Hf8Ru3Pd [P4/mmm] by r²SCAN → E_form -0.5 eV per atom